Simulation summary

[r2SCAN+rVV10] WF6 adsorbed on bare α-quartz SiO2(0001) with siloxane-bridge termination, coverage 0.70 × 10¹⁴ cm⁻², molecular state: closest nonbonded contact between adsorbate W and surface O = 3.66 angstrom, largest Δd(W-F) on adsorption = 0.003 angstrom